Formula & System & Method & Remark & Surface formation energy [J/m^2] \\
\hline
(11$\bar{2}$0) wurtzite MgSe surface & 10.5 Å film & r2SCAN & doubtful: it includes the strain energy of another functional's geometry & 0.5 \\